Calculated properties

pristine ruthenium (0001) substrate, surface Ru atom (bonded to 9 Ru, and to O of the adsorbate; 0.1 Å above the adsorbate-free surface's top heavy atom; one of 3 alike) beside the adsorbed product of the step RuO4 → RuO3* + O*, 0.99 nm⁻² coverage / r2SCAN on r2SCAN+rVV10 geometries (remark: the product may have lower forms) / Bader atomic charge q(Ru) in the electronic ground state: 0.23 e / Bader charge of Ru with the core hole (hole charge included): -0.07 e / highest minus lowest initial-state Ru 3d5/2 core-level shift (CLS) among like atoms: 0.05 eV